DFT results

| crystal | system | functional | remark | result |
|---|---|---|---|---|
| Pd_2 cluster on a 1T-PtSe2 monolayer | most stable configuration found, no reaction with the surface | r2SCAN+rVV10 | this method missed its lab check; rests on an intact structure that is metastable against reacting with the surface | Eb/n relative to isolated adatoms (positive = attractive) 0.11 eV; reaction energy for cluster(N) → cluster(N−1) + isolated adatom, all adsorbed 0.22 eV; mean adsorption energy per atom relative to free atoms (positive = exothermic) 2.82 eV |
| supported Sb_6 cluster on bare TiC(100) | most stable configuration found, no reaction with the surface | RPBE | the same calculation in r2SCAN+rVV10 missed its lab check; a larger cell may hold a lower, longer shape | Eb/n relative to isolated adatoms (positive = attractive) 0.48 eV; reaction energy for cluster(N) → cluster(N−1) + isolated adatom, all adsorbed 0.40 eV; mean adsorption energy per atom relative to free atoms (positive = exothermic) 2.50 eV; E_frag (4 + 2 atoms, fragments adsorbed) -0.29 eV; E_frag (3 + 3 atoms, fragments adsorbed) -0.05 eV |
| Co_6 cluster on the clean m-WO3(001) surface | most stable configuration found, no reaction with the surface | DFT-PBEsol | the same calculation in r2SCAN+rVV10 missed its lab check; may include a change of the surface itself; an atom lies within the surface; includes the cost of raising sunken adatoms to the surface | Eb/n relative to isolated adatoms (positive = attractive) -0.08 eV; reaction energy for cluster(N) → cluster(N−1) + isolated adatom, all adsorbed -0.27 eV |
| supported Al_4 cluster on bare RuAl(110) | most stable configuration found, no reaction with the surface | DFT-PBEsol | the same calculation in r2SCAN+rVV10 missed its lab check; a larger cell may hold a lower, longer shape | Eb/n relative to isolated adatoms (positive = attractive) -0.06 eV; reaction energy for cluster(N) → cluster(N−1) + isolated adatom, all adsorbed -0.28 eV; formation energy per metal atom (reference: bulk metal) -0.71 eV; mean adsorption energy per atom relative to free atoms (positive = exothermic) 4.52 eV; E_frag (2 + 2 atoms, fragments adsorbed) -0.29 eV |
| supported Mn_3 cluster on bare NiAl(110) | most stable configuration found, no reaction with the surface | RPBE | the same calculation in r2SCAN+rVV10 missed its lab check | Eb/n relative to isolated adatoms (positive = attractive) 0.10 eV; reaction energy for cluster(N) → cluster(N−1) + isolated adatom, all adsorbed 0.27 eV; mean adsorption energy per atom relative to free atoms (positive = exothermic) 2.42 eV |
| Al_2 on bare Ge(100)-p(2×2) featuring buckled surface dimers, no passivation | most stable configuration found, no reaction with the surface | r2SCAN+rVV10 | this method missed its lab check; may include a change of the surface itself; the intact adatom is only metastable | Eb/n relative to isolated adatoms (positive = attractive) 0.63 eV; reaction energy for cluster(N) → cluster(N−1) + isolated adatom, all adsorbed 1.27 eV |
| Al_6 cluster on bare TiSi2(001) with the C54 (Strukturbericht) structure | most stable configuration found, no reaction with the surface | RPBE | the same calculation in r2SCAN+rVV10 missed its lab check; a larger cell may hold a lower, longer shape; rests on an intact structure that is metastable against reacting with the surface; the thin slab distorts; the surface is metastable, as it has a lower form | Eb/n relative to isolated adatoms (positive = attractive) 0.43 eV; reaction energy for cluster(N) → cluster(N−1) + isolated adatom, all adsorbed 0.54 eV |
| Ru_3 cluster supported on a MoTe2 monolayer | most stable configuration found, no reaction with the surface | r2SCAN+rVV10 | this method missed its lab check; an atom lies within the surface; includes the cost of raising sunken adatoms to the surface; rests on an intact structure that is metastable against reacting with the surface | Eb/n relative to isolated adatoms (positive = attractive) -0.74 eV; reaction energy for cluster(N) → cluster(N−1) + isolated adatom, all adsorbed 0.19 eV |
| Pt_4 on hydroxylated m-HfO2(-111) (2.3 terminal and 2.3 bridging OH groups per nm²) | most stable configuration found, no reaction with the surface | DFT-PBEsol | the same calculation in r2SCAN+rVV10 missed its lab check | Eb/n relative to isolated adatoms (positive = attractive) 0.35 eV; reaction energy for cluster(N) → cluster(N−1) + isolated adatom, all adsorbed 1.02 eV; formation energy per metal atom (reference: bulk metal) 1.90 eV |
| Sb_3 cluster adsorbed on Co(0001) | most stable configuration found, no reaction with the surface | RPBE | the same calculation in r2SCAN+rVV10 missed its lab check; a larger cell may hold a lower, longer shape | Eb/n relative to isolated adatoms (positive = attractive) 0.12 eV; reaction energy for cluster(N) → cluster(N−1) + isolated adatom, all adsorbed 0.14 eV; mean adsorption energy per atom relative to free atoms (positive = exothermic) 3.38 eV |
| 3-atom Zn cluster on the β-Si3N4(10-10) surface with NH2 and NH groups at 4.5 and 4.5 per nm², respectively | most stable configuration found, no reaction with the surface | r2SCAN+rVV10 | this method missed its lab check | Eb/n relative to isolated adatoms (positive = attractive) 0.26 eV; reaction energy for cluster(N) → cluster(N−1) + isolated adatom, all adsorbed 0.64 eV; formation energy per metal atom (reference: bulk metal) 1.19 eV; mean adsorption energy per atom relative to free atoms (positive = exothermic) 0.50 eV |
| clean W-terminated WC(0001) surface with an adsorbed Nb_4 cluster | most stable configuration found, no reaction with the surface | RPBE | the same calculation in r2SCAN+rVV10 missed its lab check | Eb/n relative to isolated adatoms (positive = attractive) 0.45 eV; reaction energy for cluster(N) → cluster(N−1) + isolated adatom, all adsorbed 0.64 eV; formation energy per metal atom (reference: bulk metal) 0.59 eV; mean adsorption energy per atom relative to free atoms (positive = exothermic) 5.80 eV; E_frag (2 + 2 atoms, fragments adsorbed) 0.73 eV |
| 3-atom In nanocluster on the CH3-capped Si(111) surface, one CH3 per top Si atom | most stable configuration found, no reaction with the surface | r2SCAN+rVV10 | this method missed its lab check | Eb/n relative to isolated adatoms (positive = attractive) 0.91 eV; reaction energy for cluster(N) → cluster(N−1) + isolated adatom, all adsorbed 1.40 eV; mean adsorption energy per atom relative to free atoms (positive = exothermic) 1.18 eV |
| 4-atom Nb cluster on α-cristobalite SiO2(101) with 4.9 F per 100 Å² | most stable configuration found, no reaction with the surface | HSE06+D3(BJ)//r2SCAN+rVV10 | the same calculation in r2SCAN+rVV10 missed its lab check; rests on an intact structure that is metastable against reacting with the surface | Eb/n relative to isolated adatoms (positive = attractive) 2.95 eV; mean adsorption energy per atom relative to free atoms (positive = exothermic) 3.40 eV; E_frag (2 + 2 atoms, fragments adsorbed) 4.21 eV |
| supported Mg_2 cluster on bare GaN(10-10) | most stable configuration found, no reaction with the surface | r2SCAN+rVV10 | this method missed its lab check; the intact adatom is only metastable | Eb/n relative to isolated adatoms (positive = attractive) 0.01 eV; reaction energy for cluster(N) → cluster(N−1) + isolated adatom, all adsorbed 0.03 eV |
| Pd_6 cluster adsorbed on Ag(111) | most stable configuration found, no reaction with the surface | RPBE | the same calculation in r2SCAN+rVV10 missed its lab check; rests on an intact structure that is metastable against reacting with the surface | Eb/n relative to isolated adatoms (positive = attractive) 0.44 eV; reaction energy for cluster(N) → cluster(N−1) + isolated adatom, all adsorbed 0.64 eV; mean adsorption energy per atom relative to free atoms (positive = exothermic) 2.51 eV; E_frag (4 + 2 atoms, fragments adsorbed) 0.93 eV; E_frag (3 + 3 atoms, fragments adsorbed) 0.93 eV |
| supported Mg_5 cluster on bare GaAs(110) | most stable configuration found, no reaction with the surface | rev-vdW-DF2 | the same calculation in r2SCAN+rVV10 missed its lab check; a cluster changed between flat and heaped in this method; the flat form isn't level | Eb/n relative to isolated adatoms (positive = attractive) 0.04 eV; formation energy per metal atom (reference: bulk metal) 0.04 eV; mean adsorption energy per atom relative to free atoms (positive = exothermic) 1.33 eV; E_frag (3 + 2 atoms, fragments adsorbed) 0.54 eV |
| Sn_4 on 2D hexagonal BN (monolayer) | most stable configuration found, no reaction with the surface | rev-vdW-DF2 | the same calculation in r2SCAN+rVV10 missed its lab check | Eb/n relative to isolated adatoms (positive = attractive) 1.95 eV; reaction energy for cluster(N) → cluster(N−1) + isolated adatom, all adsorbed 3.25 eV; E_frag (2 + 2 atoms, fragments adsorbed) 3.87 eV |
| a 4-atom Pd cluster on TiN(111), with a full layer of F in the places of the next N | lowest form found, unreacted with the surface | DFT-PBEsol | the same calculation in r2SCAN+rVV10 missed its lab check; rests on an intact structure that is metastable against reacting with the surface; an idealized termination | Eb/n relative to isolated adatoms (positive = attractive) 1.02 eV; formation energy per metal atom (reference: bulk metal) 2.44 eV; mean adsorption energy per atom relative to free atoms (positive = exothermic) 2.01 eV; E_frag (2 + 2 atoms, fragments adsorbed) 4.75 eV |
| Mg_3 on Ru(0001) with 1 ML of H in fcc hollows | most stable configuration found, no reaction with the surface | r2SCAN+rVV10 | this method missed its lab check | Eb/n relative to isolated adatoms (positive = attractive) 0.24 eV; reaction energy for cluster(N) → cluster(N−1) + isolated adatom, all adsorbed 0.54 eV; formation energy per metal atom (reference: bulk metal) -0.06 eV; mean adsorption energy per atom relative to free atoms (positive = exothermic) 1.87 eV |
| a 5-atom In cluster on Rh(111) | lowest form found, unreacted with the surface | r2SCAN+rVV10 | this method missed its lab check; the program warned about an electronic state; the slab's magnetism may be an artefact | Eb/n relative to isolated adatoms (positive = attractive) 0.10 eV; reaction energy for cluster(N) → cluster(N−1) + isolated adatom, all adsorbed 0.17 eV; mean adsorption energy per atom relative to free atoms (positive = exothermic) 3.83 eV; E_frag (3 + 2 atoms, fragments adsorbed) 0.28 eV |
| Bi_2 adsorbed on pristine rutile TiO2(110) | most stable configuration found, no reaction with the surface | r2SCAN+rVV10 | this method missed its lab check; depends on the slab's thickness | Eb/n relative to isolated adatoms (positive = attractive) 0.73 eV; reaction energy for cluster(N) → cluster(N−1) + isolated adatom, all adsorbed 1.46 eV; mean adsorption energy per atom relative to free atoms (positive = exothermic) 1.67 eV |
| Ti_2 cluster supported on a WS2 monolayer | most stable configuration found, no reaction with the surface | rev-vdW-DF2 | the same calculation in r2SCAN+rVV10 missed its lab check; the intact adatom is only metastable; rests on an intact structure that is metastable against reacting with the surface | Eb/n relative to isolated adatoms (positive = attractive) 0.76 eV; reaction energy for cluster(N) → cluster(N−1) + isolated adatom, all adsorbed 1.53 eV |
| supported Co_3 cluster on bare InP(110) | lowest-energy configuration found, surface reaction allowed | rev-vdW-DF2 | the same calculation in r2SCAN+rVV10 missed its lab check; an atom lies within the surface; may include a change of the surface itself; it reacts with the surface, and a lower structure may well be missing | Eb/n relative to isolated adatoms (positive = attractive) 0.47 eV |
| a 4-atom Sn cluster on Ir(111) | lowest form found, unreacted with the surface | DFT-PBEsol | the same calculation in r2SCAN+rVV10 missed its lab check | Eb/n relative to isolated adatoms (positive = attractive) 0.05 eV; reaction energy for cluster(N) → cluster(N−1) + isolated adatom, all adsorbed 0.02 eV; E_frag (2 + 2 atoms, fragments adsorbed) -0.02 eV |
| Sb_6 supported on hydroxylated α-Al2O3 (0001) with 15.3 bridging OH/nm² | most stable configuration found, no reaction with the surface | DFT-PBEsol | the same calculation in r2SCAN+rVV10 missed its lab check | Eb/n relative to isolated adatoms (positive = attractive) 2.04 eV; reaction energy for cluster(N) → cluster(N−1) + isolated adatom, all adsorbed 2.61 eV; mean adsorption energy per atom relative to free atoms (positive = exothermic) 2.64 eV; E_frag (4 + 2 atoms, fragments adsorbed) 1.13 eV; E_frag (3 + 3 atoms, fragments adsorbed) 2.10 eV |
| a 5-atom Ti cluster on monolayer MoSe2 | lowest form found, unreacted with the surface | r2SCAN+rVV10 | this method missed its lab check; rests on an intact structure that is metastable against reacting with the surface | Eb/n relative to isolated adatoms (positive = attractive) 1.12 eV; reaction energy for cluster(N) → cluster(N−1) + isolated adatom, all adsorbed 1.50 eV; formation energy per metal atom (reference: bulk metal) 1.79 eV; mean adsorption energy per atom relative to free atoms (positive = exothermic) 3.09 eV; E_frag (3 + 2 atoms, fragments adsorbed) 1.76 eV |
| Ru_2 supported on the 0.5 ML (2×1) phase of O chemisorbed in the threefold hollows of W(110) | lowest-energy configuration found, surface reaction allowed | DFT-PBEsol | the same calculation in r2SCAN+rVV10 missed its lab check; may include a change of the surface itself; it reacts with the surface, and a lower structure may well be missing | Eb/n relative to isolated adatoms (positive = attractive) 0.08 eV; formation energy per metal atom (reference: bulk metal) 1.21 eV |
| a 5-atom Ni cluster on bare TaC(100) | lowest form found, unreacted with the surface | RPBE | the same calculation in r2SCAN+rVV10 missed its lab check | Eb/n relative to isolated adatoms (positive = attractive) 0.66 eV; reaction energy for cluster(N) → cluster(N−1) + isolated adatom, all adsorbed 0.62 eV; formation energy per metal atom (reference: bulk metal) 0.48 eV; mean adsorption energy per atom relative to free atoms (positive = exothermic) 3.65 eV; E_frag (3 + 2 atoms, fragments adsorbed) 0.70 eV |
| a 6-atom Fe cluster on bare wurtzite ZnO(10-10) | lowest form found, unreacted with the surface | r2SCAN+rVV10 | this method missed its lab check; a larger cell may hold a lower, longer shape; rests on an intact structure that is metastable against reacting with the surface | Eb/n relative to isolated adatoms (positive = attractive) 0.74 eV; reaction energy for cluster(N) → cluster(N−1) + isolated adatom, all adsorbed 0.94 eV; formation energy per metal atom (reference: bulk metal) 1.52 eV; mean adsorption energy per atom relative to free atoms (positive = exothermic) 3.37 eV; E_frag (4 + 2 atoms, fragments adsorbed) 1.53 eV; E_frag (3 + 3 atoms, fragments adsorbed) 1.97 eV |
| supported Sn_3 cluster on bare ZrN(100) | most stable configuration found, no reaction with the surface | RPBE | the same calculation in r2SCAN+rVV10 missed its lab check | Eb/n relative to isolated adatoms (positive = attractive) -0.08 eV; reaction energy for cluster(N) → cluster(N−1) + isolated adatom, all adsorbed -0.13 eV; mean adsorption energy per atom relative to free atoms (positive = exothermic) 2.77 eV |
| Re_6 cluster supported on a MoS2 monolayer | most stable configuration found, no reaction with the surface | DFT-PBEsol | the same calculation in r2SCAN+rVV10 missed its lab check; the intact adatom is only metastable | Eb/n relative to isolated adatoms (positive = attractive) 3.21 eV |